{"compound": "AlB2-type ZrB2", "space_group": "P6/mmm", "expt.": "resistivity = 9.2 μΩ cm (hexagonal)", "method": "r2SCAN", "bulk resistivity at room temperature [μΩ-cm]": 5.2}
{"compound": "MgZn4Se3Te2", "space_group": "#160", "method": "r2SCAN", "remark": "without LO-TO splitting", "highest phonon wavenumber at q = 0 (without LO–TO splitting) [cm-1]": 288}
{"compound": "In2AlPAs2", "space_group": "#8", "method": "r2SCAN", "frequency of the highest optical mode at Γ in the computed cell [cm-1]": 410.3}
{"compound": "TaNi2", "space_group": "#65", "method": "PBEsol", "DOS near EF (about ±0.4 eV) [states/eV per atom]": 1.136, "frequency of the highest optical mode at Γ in the computed cell [cm-1]": 245.2}
{"compound": "Cd4BeSe2Te3", "space_group": "#44", "method": "PBEsol", "frequency of the lowest Γ-point optical mode (negative values denote imaginary frequencies) [cm-1]": 28.84}
{"compound": "Li4AgCl5", "space_group": "#160", "system": "uniaxial [1-100] strain of -2%", "method": "r2SCAN", "average transverse strain [%]": 0.728}
{"compound": "TlCdRhCl6", "space_group": "#149", "system": "+1% equibiaxial strain in (10-10), other strain components zero", "method": "PBEsol", "calculated band gap Eg [eV]": 1.56}
{"compound": "CdZn2Se3", "space_group": "#156", "method": "LDA", "frequency of the lowest Γ-point optical mode (negative values denote imaginary frequencies) [cm-1]": 36.58}
{"compound": "InAlPSb", "space_group": "R3m", "method": "PBEsol+D3(BJ)", "DOS near EF (about ±0.2 eV) [states/eV per atom]": 0.067}
{"compound": "Ga5AlAs4Bi2", "space_group": "#156", "method": "r2SCAN", "V/N [A^3/atom]": 25.7}
{"compound": "AgCu5", "space_group": "P4/mmm", "method": "PET-OMAD-S (machine-learned potential)", "frequency of the lowest Γ-point optical mode (negative values denote imaginary frequencies) [cm-1]": 80.77}
{"compound": "B2 CoFe", "space_group": "#221", "system": "ε_biax = -2.4% in the (110) plane", "expt.": "unstrained CoFe (phase not stated): band gap = 0 eV (metallic, no gap)", "method": "PBEsol", "calculated band gap Eg [eV]": 0.00}
{"compound": "TiNi2Al3", "space_group": "#123", "method": "r2SCAN", "enthalpy of formation [eV per atom]": -0.61}
{"compound": "Ta2W5", "space_group": "#166", "method": "PBEsol", "frequency of the lowest Γ-point optical mode (negative values denote imaginary frequencies) [cm-1]": 133.8, "e-ph resistivity at 300 K (I ∥ ab) [μΩ-cm]": 4.200, "300 K lattice-scattering resistivity along c [μΩ-cm]": 4.753, "electron-phonon coupling constant λ": 0.174, "electron mean free path at 300 K [nm]": 24.20}
{"compound": "InAl3As4", "space_group": "I-42m", "method": "PBEsol+D3", "calculated band gap Eg [eV]": 1.45}
{"compound": "TaWNiCu", "space_group": "#47", "method": "HSE12", "S-wave velocity of the polycrystalline material [km s⁻¹]": 2.248, "Debye characteristic temperature from elastic data [K]": 313.4}